Calculated properties

When Na2Fe2OTe2 (I4/mmm) is calculated with DFT (PBEsol), the bulk modulus is 45 GPa.